| Formula | Symmetry | Method | Elastic shear modulus [GPa] | E [GPa] |
|---|---|---|---|---|
| NaMgAu | Pnma | DFT (r2SCAN) | 14 | 38 |
| Ni3RhGa4 | R3 | DFT (PBEsol) | 55 | 150 |
| Mn3Pt | P63/mmc | DFT (r2SCAN) | 66 | 167 |
| LaBiAl2O6 | Imm2 | DFT (r2SCAN) | 110 | 271 |